Calculated properties

IrBaCl6 (space group R-3m)
functional: DFT-PBEsol
lowest optical phonon at the zone centre (negative if imaginary): -40.25 cm⁻¹

ZnHg2SnS4 (space group I-42m)
functional: PET-OMAD-S (machine-learned potential)
lowest optical phonon at the zone centre (negative if imaginary): 17.43 cm⁻¹

Lu3As2Bi (space group P-3m1)
functional: DFT-r2SCAN
lowest optical phonon at the zone centre (negative if imaginary): 70.75 cm⁻¹

MgBaOPo (space group P6_3mc), +3% biaxial strain parallel to (0001), zero out-of-plane strain
functional: DFT-HSE06
lowest optical phonon at the zone centre (negative if imaginary): 31.16 cm⁻¹

GePb2Te3 (space group P-3m1), at 4 GPa
functional: DFT-HSE06
lowest optical phonon at the zone centre (negative if imaginary): 31.57 cm⁻¹

V2Ti2N3 (space group C2/m)
functional: DFT-PBEsol
lowest optical phonon at the zone centre (negative if imaginary): 213.2 cm⁻¹
electron-phonon coupling constant λ: 0.438
electrons' mean free path at 300 K: 4.050 nm

ordered W0.5Mo0.5Pt2 (space group P4/mmm), uniaxially strained by +0.8% along [001]
functional: DFT-r2SCAN
lowest optical phonon at the zone centre (negative if imaginary): 41.85 cm⁻¹

GaB4N3P2 (space group Cm)
functional: DFT-PBEsol
lowest optical phonon at the zone centre (negative if imaginary): -81.19 cm⁻¹

NbTi3N4 (space group I4/mmm)
functional: DFT-PBEsol
lowest optical phonon at the zone centre (negative if imaginary): 201.6 cm⁻¹

CuK4TlO2S (space group P4/mmm)
functional: MACE-MPA-0 (machine-learned potential)
lowest optical phonon at the zone centre (negative if imaginary): -50.38 cm⁻¹

Ba3MgN (space group Pm-3m)
functional: DFT-PBEsol
lowest optical phonon at the zone centre (negative if imaginary): -200.9 cm⁻¹

InScSe2 (space group P6_3/mmc), ε_biax = +1% in the (0001) plane
functional: DFT-r2SCAN
lowest optical phonon at the zone centre (negative if imaginary): 35.13 cm⁻¹

B2 InRh, ε_biax = +1.6% in the (110) plane
functional: DFT-PBEsol
lowest optical phonon at the zone centre (negative if imaginary): 154.4 cm⁻¹

AlCsSi (space group P-6m2)
functional: DFT-r2SCAN
lowest optical phonon at the zone centre (negative if imaginary): 70.95 cm⁻¹

In2Ga2N3As (space group Pmm2), +3.6% biaxial strain in the (010) plane
functional: PET-OMAD-S (machine-learned potential)
lowest optical phonon at the zone centre (negative if imaginary): 60.79 cm⁻¹

bismuth sulfide iodide (space group C2/m)
functional: rVV10
lowest optical phonon at the zone centre (negative if imaginary): 36.19 cm⁻¹

ZrNbN (space group P4/nmm)
functional: SevenNet-l3i5 (machine-learned potential)
lowest optical phonon at the zone centre (negative if imaginary): 88.15 cm⁻¹

ZnTi2Ge (space group P4/mmm)
functional: PET-MAD-S 1.6 (machine-learned potential)
lowest optical phonon at the zone centre (negative if imaginary): 146.6 cm⁻¹

ordered CdS0.75Te0.25 (space group Cm), ε = -1.5% along [100], all other strain components zero
functional: Stillinger-Weber (force field)
lowest optical phonon at the zone centre (negative if imaginary): 75.16 cm⁻¹

AgSnBi (space group F-43m)
functional: DFT-r2SCAN
lowest optical phonon at the zone centre (negative if imaginary): 41.04 cm⁻¹

Ca4AsSeSCl (space group I-4m2)
functional: DFT-PBEsol
lowest optical phonon at the zone centre (negative if imaginary): 89.75 cm⁻¹

MnFr2I2Cl4 (space group I4/mmm), ε_biax = -1% in the (001) plane
functional: DFT-r2SCAN
lowest optical phonon at the zone centre (negative if imaginary): 31.89 cm⁻¹

AlGa2Te3 (space group C2/m), ε = +2.4% along [010], all other strain components zero
functional: PET-OMat-S+D3(BJ) (machine-learned potential)
lowest optical phonon at the zone centre (negative if imaginary): 37.93 cm⁻¹

MgCa2BaO (space group P4/mmm), with the lattice vectors of BaSr2MgO
functional: DFT-PBEsol
lowest optical phonon at the zone centre (negative if imaginary): -132.6 cm⁻¹

CuNiSr2P2 (space group P-6m2)
functional: DFT-HSE06
lowest optical phonon at the zone centre (negative if imaginary): 93.79 cm⁻¹

WC-type ruthenium monoboride, ε_biax = -1% in the (10-10) plane
functional: DFT-PBEsol
lowest optical phonon at the zone centre (negative if imaginary): 568.9 cm⁻¹

1T-tantalum(IV) selenide (space group P-3m1)
functional: vdW-DF-cx
lowest optical phonon at the zone centre (negative if imaginary): 155.0 cm⁻¹

Ga2B5N6P (space group R3m)
functional: DFT-r2SCAN
lowest optical phonon at the zone centre (negative if imaginary): 90.68 cm⁻¹

IrW3 (space group Pm-3n)
functional: BEEF-vdW
lowest optical phonon at the zone centre (negative if imaginary): 84.72 cm⁻¹

GaNiAu2 (space group P4/mmm)
functional: PET-OMat-S (machine-learned potential)
lowest optical phonon at the zone centre (negative if imaginary): 38.80 cm⁻¹

Al2AgZr (space group P4/mmm)
functional: DFT-PBEsol
lowest optical phonon at the zone centre (negative if imaginary): 109.2 cm⁻¹
resistivity from phonons at 300 K (in the basal plane): 15.40 μΩ cm
resistivity from phonons at 300 K (along c): 9.885 μΩ cm
electron-phonon coupling constant λ: 0.225
electrons' mean free path at 300 K: 12.89 nm

chalcopyrite magnesium silicon arsenide
functional: DFT-r2SCAN
lowest optical phonon at the zone centre (negative if imaginary): 85.87 cm⁻¹
mean electronic relative permittivity: 8.695
long-wavelength refractive index (mean over directions): 2.949